Crystal, Space group, System, Theory, Remark, Result
(0001)-oriented β-Si₃N₄ with surface concentrations of 6.0 × 10¹⁴ NH₂/cm² and 6.0 × 10¹⁴ NH/cm², -, "N atom (in C10H24N3W; bonded to 2 C and W) of the adsorbed product of the step N-H* + W(NtBu)2(NMe2)2 → N-W(NtBu)2(NMe2)* + HNMe2, at a coverage of 0.67/nm²", PBEsol ΔSCF on r2SCAN+rVV10 geometries, not checked against measurements; the product may have lower forms, core-level N 1s binding-energy shift (relative to N bonded to 2 C and W in gaseous W(NtBu)2(NMe2)2) -0.78 eV
"slab model of the orthorhombic Pca21 Hf₀.₅Zr₀.₅O₂ (001) surface (free-standing, 6 cation layers)", -, "polar axis c, Hf and Zr in alternate planes, 1×2 cell, with 2 × (OH⁻ added on the positive face and H⁺ added on the negative face), doped with 1 Ti for Hf per 53 Å² cell, dopants in the middle layers", one-shot HSE06 on r2SCAN+rVV10 orbitals and geometries, not checked against measurements; sensitive to the arrangement of H; the k-mesh can miss a band edge, ionisation potential at the positive polar surface 7.64 eV; ionisation energy I of the surface with negative bound charge 6.55 eV; EA (positive polar face) 2.40 eV; electron affinity of the negative polar surface 1.31 eV; calculated E_gap (counting any surface states) 5.24 eV
4H-SiC, P63mc, "interstitial N, net spin 1 μB at charge 0 and 0 μB at charge -1, in a metastable form at charge 0", HISS, such values missed their lab check, "E_opt (vertical), electron photoionization to the conduction band from charge -1 2.79 eV; Eem for hole capture at q = -1 (vertical, if radiative) 0.90 eV"
gaseous c-C5HF7, -, "name: 1,3,3,4,4,5,5-heptafluorocyclopentene", PBE0-D3(BJ)//ωB97X-D3(BJ), this method's mean absolute error is over its lab check's limit, adiabatic electron affinity 0.64 eV
substitutional defect Na_W in an unsupported 2H-WSe₂ sheet one monolayer thick, -, -, r2SCAN+rVV10+SOC, such values missed their lab check, trap level Et − Ev (1−/2−) 1.57 eV; trap depth Ec − Et (1−/2−) -0.16 eV; ε(-1/-2) − E_vac -3.51 eV
Si(100)-(2×1) with one Cl on each dimer atom and adsorbed CF₂, -, "adsorbed without dissociation, 0.85/nm²", CCSD(T)-corrected RPA+rSE//r2SCAN+rVV10, "not checked against measurements; at best metastable, as a reacted form is lower in r2SCAN+rVV10", binding energy to the surface (negative if bound) -0.12 eV
an isolated pair of neutral Mg and P atoms, -, "lowest electronic state found, relative to the separate atoms", scalar-relativistic ωB97M-V, not checked against measurements, pair potential V(r) at r = 0.4 Å 874.4 eV; pair potential V(r) at r = 0.45 Å 674.1 eV; pair potential V(r) at r = 0.5 Å 521.6 eV; pair potential V(r) at r = 0.6 Å 295.3 eV; pair potential V(r) at r = 0.7 Å 173.6 eV; pair potential V(r) at r = 0.8 Å 107.8 eV
"SiCl₂SiCl₃* → SiCl₃* + SiCl₂* step on the Si-terminated PtSi(011) surface, indexed with b < a < c", -, -, optB88-vdW//rev-vdW-DF2, not checked against measurements, reaction energy with each species adsorbed separately -0.49 eV